Computed values

With HISS, we obtain for the point defect $\mathrm{Va_{Hg}}^{0}$ (5-fold site) in terlinguaite (Hg$_2$OCl) (32 atoms/cell) a theoretical widest gap near the Fermi level of 2.309 eV and a theoretical gap between filled and empty levels of 2.309 eV.
Calculations on the point defect $\mathrm{Va_{Zn}}^{0}$ (site 3 of 5) in tetragonal La$_2$Zn$_7$Ga [P-4m2, No. 115] (30-site supercell, all Δμ = 0 relative to the elemental phases) with rev-vdW-DF2 (remark: doubtful: it includes the strain energy of another functional's geometry) yield a formation energy of 0.97 eV.
With DFT (LDA), we obtain for the (110) surface of Sc4Te4Se [C2/m] (7.5 Å film) a theoretical band gap of 0.00 eV.
Calculations on the (100) orthorhombic Hf$_2$B$_3$ surface [Cmcm, No. 63] (6.9 Å thick) with hybrid DFT (HSE06) yield a theoretical band gap of 0.00 eV.
With HSE03, we obtain for the (100) tetragonal Ba$_2$AgSbO$_6$ surface [I4/m, No. 87] (11.2 Å thick) a theoretical band gap of 1.36 eV.
Calculations on the (10-11) rhombohedral Fe$_3$Ge$_2$ surface [R-3m, No. 166] (16.7 Å thick) with vdW-DF-cx yield a work function of 4.51 eV.
With GAM, we obtain for the (110) tetragonal InAl$_5$ surface [P4/mmm, No. 123] (6.3 Å thick) a surface energy of 1.39 J/m2.
With r2SCAN+rVV10, we obtain for a neutral Al-on-Ir antisite in IrCuAl2 [Cmme] (32-atom cell) a density of states within about 0.4 eV of the Fermi level of 0.226 states/eV per atom.
With vdW-DF-C09, we obtain for a 2D slab of monoclinic CaOCl [C2/m, No. 12] (3-layer-thick film) a hole mass (harmonic mean over directions) of 1.721 m_e.
With DFT-PBEsol, we obtain for S substituting for Br in Rb2CuAuCl2Br4 [I4/mmm] (1 in 12) a substitution energy of 1.86 eV.
Calculations on the point defect $\mathrm{O_{C}}$ (next to 3 Nb and 3 V) in trigonal TaNb$_4$VC$_3$ [P3m1, No. 156] (sublattice concentration 1/12) with r2SCAN+rVV10 yield a density of states within about 0.4 eV of the Fermi level of 0.409 states/eV per atom.
Calculations on a thin (010)-oriented layer of AgCo$_2$NiF$_8$ (approximately 10 Å thick, indexed in the ordered unit cell, with Br on the outermost F sites) with DFT (r2SCAN) yield a net magnetic moment of 0.73 μB/atom.
Calculations on the (001) orthorhombic Ta$_8$Pt surface [Fmmm, No. 69] (6.8 Å thick) with DFT (r2SCAN) yield a work function of 4.80 eV.
With DFT (r2SCAN), we obtain for the point defect $\mathrm{Va_{Te}}^{0}$ (next to 4 Cd) in tetragonal Mg$_2$Cd$_2$ZnTe$_5$ [I-4m2, No. 119] (50-site supercell, all Δμ = 0 relative to the elemental phases) a formation energy of 2.81 eV.
Calculations on the (001) orthorhombic MoFe$_2$B$_4$ surface [Immm, No. 71] (6.3 Å thick) with DFT-PBEsol yield a surface energy of 2.77 J/m2.
With BLYP+D3, we obtain for the point defect $\mathrm{Si_{Ga}}$ (site 2 of 4) in orthorhombic InGa$_4$AlP$_6$ [Pmm2, No. 25] (sublattice concentration 1/8) (remark: doubtful: it includes the strain energy of another functional's geometry) a substitution energy of 1.40 eV.
With DFT-PBEsol, we obtain for tetragonal La$_2$RhPt$_3$Si$_4$ [P-4m2, No. 115] a shear modulus (Hill average) of 48.17 GPa, a Young's modulus (Hill average) of 131.2 GPa, an elastic constant C11 of 243.5 GPa, an elastic constant C12 of 86.25 GPa, an elastic constant C13 of 134.5 GPa and an elastic constant C33 of 229.9 GPa.
Calculations on trigonal Mg$_2$MnI$_6$ [P-31m, No. 162] with HISS yield a net magnetic moment of 0.56 μB/atom.
With DFT-PBEsol, we obtain for the point defect $\mathrm{Si_{Ni}}$ in L12 Ni$_3$Fe (sublattice concentration 1/24) a substitution energy of -0.91 eV.
With DFT (r2SCAN), we obtain for monoclinic TiIrZn$_2$ [P2$_1$/m, No. 11] a lattice constant a of 5.337 Å, a lattice constant b of 4.260 Å, a lattice constant c of 5.435 Å, a density of 10.70 g/cm³, a mean distance to the nearest neighbour of 2.543 Å and a β of the conventional cell of 111.3 °.
Calculations on MoCo2Pt [I-4m2] with MACE-MPA-0 (machine-learned potential) yield an elastic constant C44 of 133.7 GPa, a Poisson's ratio (Hill average) of 0.304, a longitudinal speed of sound in a polycrystal of 5.640 km/s, a transverse speed of sound in a polycrystal of 2.994 km/s and an elastic Debye temperature of 422.7 K.
With DFT (r2SCAN), we obtain for the point defect $\mathrm{Zn_{i}}^{0}$ in hexagonal BaZnGa [P-6m2, No. 187] (24 atoms/cell) a largest shift of a host atom of 2.421 Å.
With BLYP, we obtain for tetragonal magnesium boron nitride (Mg$_3$BN$_3$) [P4/mmm, No. 123] a theoretical smallest direct gap of 0.714 eV.
Calculations on the point defect $\mathrm{Va_{Al}}^{0}$ in orthorhombic AlB$_2$P$_3$ [Pmm2, No. 25] (48-site supercell, all Δμ = 0 relative to the elemental phases) with DFT (r2SCAN) (remark: doubtful) yield a formation energy of 2.31 eV.
Calculations on the point defect $\mathrm{Va_{Pd}}^{0}$ (site 3 of 5) in tetragonal Y$_3$TaPd$_{12}$ [P4/mmm, No. 123] (32-site supercell, all Δμ = 0 relative to the elemental phases) with DFT-PBEsol yield a formation energy of 1.93 eV.
Calculations on the point defect $\mathrm{Sc_{Zr}}^{0}$ in tetragonal MgScZr [P4/nmm, No. 129] (24 atoms/cell) with DFT (r2SCAN) yield a density of states within about 0.4 eV of the Fermi level of 0.916 states/eV per atom.
Calculations on the (010) monoclinic Cd$_2$ZnS$_2$Te surface [Cm, No. 8] (8.3 Å thick) with HISS+SOC yield an ionization energy of 6.47 eV.
With DFT (r2SCAN), we obtain for the point defect $\mathrm{Sn_{Ag}}^{0}$ (next to 4 Ag, 4 Au and 4 Sn) in monoclinic Au$_3$Ag$_4$Sn$_2$ [C2/m, No. 12] (36 atoms/cell) a mean outward shift of the defect site's first shell of neighbours of 0.065 Å and a largest shift of a host atom of 0.151 Å.
With DFT (LDA), we obtain for the point defect $\mathrm{Si_{Al}}$ (site 4 of 5) in trigonal GaAl$_5$P$_5$As [P3m1, No. 156] (sublattice concentration 1/20) (remark: doubtful) a net spin moment of the cell of 0.000 μB and a largest spin moment on one atom of 0.000 μB.
With PET-OMat-S (machine-learned potential), we obtain for MnGaGe [P4/nmm] an elastic constant C44 of 62.35 GPa, a Poisson's ratio (Hill average) of 0.285, a longitudinal speed of sound in a polycrystal of 4.917 km/s, a transverse speed of sound in a polycrystal of 2.695 km/s and an elastic Debye temperature of 361.5 K.
Calculations on orthorhombic ZrTi$_5$NbBi [Amm2, No. 38] with DFT (r2SCAN) yield a density of states within about 0.4 eV of the Fermi level of 1.121 states/eV per atom, a shear modulus (Hill average) of 40.36 GPa, a Young's modulus (Hill average) of 107.9 GPa, a Poisson's ratio (Hill average) of 0.336, a longitudinal speed of sound in a polycrystal of 4.838 km/s and a transverse speed of sound in a polycrystal of 2.402 km/s.
Calculations on a (001) slab of orthorhombic cobalt tellurite (CoTeO$_3$) [Pnma, No. 62] (7.9 Å thick) with DFT (r2SCAN) (remark: not the ground state) yield a net magnetic moment of 0.60 μB/atom.